First-principles data

Compound, Case, Theory, Remark, Result
AlN(0001) with 75% F coverage relative to the top-layer Al sites, "Zn atom (bonded to 2 C, and to F and 2 Al of the surface) of intact adsorbed ZnEt2, θ = 1.00 nm⁻²", r²SCAN on r²SCAN+rVV10 geometries, "the slab has an unscreened polarization field; at best metastable, as a reacted form is lower; a bond of the surface opens", "ground-state Bader charge of Zn 0.95 e; Q_Bader of Zn (final state, incl. core-hole charge) 1.47 e; adsorbate's uptake of Bader electrons in response to core ionisation (overstates the charge transfer) 0.22"
hydroxyl-covered wurtzite-type ZnO(0001) bearing 5.6 bridge-bonded OH groups per square nanometer, "surface Zn atom (bonded to 4 O; 1.3 Å below the adsorbate-free surface's top heavy atom; Zn-O 1.97 to 2.08 Å; one of 2 alike) beside reacted SiH4 (split into SiH3 (on O) and H (on Zn)), θ = 0.92 nm⁻²", r²SCAN on r²SCAN+rVV10 geometries, the slab has an unscreened polarization field; other products may be lower, "ground-state Bader charge of Zn 1.29 e; Q_Bader of Zn (final state, incl. core-hole charge) 1.86 e"
amorphous Nb2O5 with one added Zn atom, "charge state +2, averaged over cells", DFT-r2SCAN, a learned potential made the glass, q_Bader(Zn) at the migration saddle 1.35 e; net spin moment at the transition state of migration 0.0 μB; dNN(Zn) at the migration transition state 1.88 Å; strain energy of the amorphous host at the migration saddle point 1.91 eV
amorphous Ti38B25N37 with one added Zn atom, "atom relaxed after insertion at the largest voids, unweighted mean over sites", DFT-r2SCAN, a learned potential made the glass, net atomic charge of Zn at its resting site from Bader analysis 0.51 e; Bader volume of Zn at rest 12.3 Å^3; magnetic moment of Zn at rest 0 μB; nearest-neighbor distance of Zn in the relaxed structure 2.03 Å